SiO$_{2}$(101) (α-cristobalite, single SiOH: 4.9 nm⁻²), C atom (in C4H10AlO3; bonded to 2 H, C and Al; one of 2 alike) of the adsorbed product of the step O-AlEt2* + O3 → O-AlEt(CH2CH2-OOOH)* (earlier: AlEt3 monomer binds at O-H and loses Et as C2H6), 0.61 nm⁻² coverage; r2SCAN+rVV10 (remark: the product may have lower forms); bonded C–H distance 1.10 angstrom; C–C bond length 1.54 angstrom; bonded C–Al distance 1.96 angstrom; z − z(top heavy atom of the adsorbate-free surface) 1.7 angstrom